Calculated properties

r²SCAN on a learned potential's geometries predicts that an extra Cl atom in amorphous Mo2C (mean over cells) (remark: an unconverged hop may be higher; a learned potential made the glass) has a mean jump distance along the easiest infinite diffusion path of 1.3 Å.
r²SCAN on a learned potential's geometries gives one additional N atom incorporated in an amorphous Ru72B28 matrix (avg. across cells) (remark: an unconverged hop may be higher; a learned potential made the glass) a mean jump distance along the easiest infinite diffusion path of 1.1 Å.
r²SCAN on a learned potential's geometries gives an extra Cl atom in amorphous Ta75Si25 (mean over cells) (remark: a learned potential made the glass) a mean jump distance along the easiest infinite diffusion path of 1.7 Å.
r²SCAN on a learned potential's geometries gives one additional S atom incorporated in an amorphous Ta2N matrix (avg. across cells) (remark: an unconverged hop may be higher; a learned potential made the glass) a mean jump distance along the easiest infinite diffusion path of 1.5 Å.